First-principles data

compound	case	method	remark	peak absorption cross section at the oxygen K edge (1st peak out of 3) [Mb]	O K-edge XAS peak cross-section (peak 2 of 3) [Mb]	O K-edge absorption cross section at the 3rd of 3 peaks [Mb]
amorphous phase of InGaZnO4 (270 K/ps quench)	O atom (neighbours Zn at 1.93 Å (which has 4 O), Zn at 2.05 Å (4 O), In at 2.18 Å (6 O), In at 2.39 Å (6 O); 2.59 Å from the defect) at an O vacancy (charge 0; the missing O was bonded to 1 In, 1 Ga and 2 Zn; nearest metals Ga at 1.5 Å, Zn at 1.8 Å, In at 2.3 Å, Zn at 2.6 Å and Ga at 3.4 Å), 1 eV smearing, energy calibration from the experimental ZnO peak position	r²SCAN with a full core hole	not checked against measurements; a learned potential made the glass; the structure isn't a minimum in HSE06; includes a lasting rearrangement of the glass	0.97	0.71	0.57